First-principles data

Formula, Symmetry, Method, Remark, Energy of formation [eV per atom], experiment
monoclinic indium aluminum gallium antimonide (InAlGa₃Sb₅), Cm, r²SCAN+D4, doubtful: it includes the strain energy of another functional's geometry, -0.21, -
monoclinic tantalum niobium sulfide (TaNbS₅), C2, DFT (PBEsol), -, -0.77, -
Ag3AsS4, Pmn21, DFT (PBEsol), -, -0.09, -
tetragonal intermetallic V₈Sn, I4/mmm, DFT (r2SCAN), -, -0.03, -
rhombohedral yttrium scandium nitride (YSc₂N), R3̄m, DFT (PBEsol), -, -0.97, -
rhombohedral rubidium niobium chloride (RbNbCl₆), R3̄m, DFT-LDA, doubtful: it includes the strain energy of another functional's geometry, -1.66, -
rhombohedral intermetallic Mn₃Fe₅, R3̄m, PET-OMat-S (machine-learned potential), not the ground state, 0.07, -
orthorhombic copper silver oxide (Cu₃AgO₄), Pmmm, DFT (r2SCAN), -, -0.55, -
hexagonal intermetallic BaMgGa₄, P6/mmm, hybrid DFT (HSE06), doubtful: it includes the strain energy of another functional's geometry, -0.36, -
trigonal hafnium titanium bismuth phosphide (Hf₃TiBi₂P₂), P3m1, GAM, doubtful: it includes the strain energy of another functional's geometry, -0.30, -
hexagonal lutetium gold silicide (LuAuSi), P6̄m2, PET-MAD-S 1.6 (machine-learned potential), doubtful: it relaxed to a cell whose proportions differ from the given one's by over 8%, -0.81, -
orthorhombic intermetallic CrIr₃, Pmmn, DFT (PBEsol), -, -0.21, -
orthorhombic copper molybdenum oxide (CuMoO₄), Cmcm, DFT (r2SCAN), -, -1.61, CuMoO4 (P-1): formation enthalpy -225 kcal/mol (298 K)
orthorhombic In₂NSb, Pmc2₁, DFT (r2SCAN), -, 0.05, -
rhombohedral intermetallic Ti₃Ru₄Zn, R3̄m, N12, doubtful: it includes the strain energy of another functional's geometry, -0.56, -
tetragonal calcium silver gallium selenide (Ca₂AgGaSe₄), I4̄2m, hybrid DFT (HSE06), -, -1.23, -